According to TPSS, an atomically thin sheet of Sb₂S₃ (+1.6% uniaxial strain along the shortest lattice vector) has a conduction band minimum below the vacuum level of 4.20 eV.